First-principles data

Cu(111) (bare) vs. AlN(0001) (top Al atoms: 75% NH₂, 25% NH₃), initial uptake of (cyclopentadienyl)trimethoxohafnium with no inhibitor, precursor pressure at the surface 10 Pa by transition-state theory on r²SCAN+rVV10 (no better than guessing on published processes) (remark: this method missed its lab check on sticking probabilities; first steps on ideal surfaces, not a film's selectivity; this approach missed its lab check on selectivity; uptake on AlN may be too low) => log10 of the uptake rate ratio of Cu(111) to AlN at 150 °C 14.1